Calculated properties

SevenNet-0 (machine-learned potential) gives Zn$_{Fe}$ in Fe6 Ge4 Hf1 Si2 (P6/mmm) (1 out of 18) a substitutional energy of 0.77 eV.
PET-OMat-S (machine-learned potential) predicts that Ni$_{Rh}$ in Ca2 Pt1 Rh3 (R$\bar{3}$m) (1 out of 12) has a substitutional energy of 0.16 eV.